First-principles data

At the ωB97X-D3(BJ) level, the abstraction reaction Co(TMEDA)Cl₂ + OH -> Co(CH₃N(CH₃)CH₂CHN(CH₃)CH₃)Cl₂ + H₂O (gas phase) (tmeda: tetramethylethylenediamine) (remark: spin-contaminated) shows a Hirshfeld partial charge on the Co atom of the first product of 0.24 e.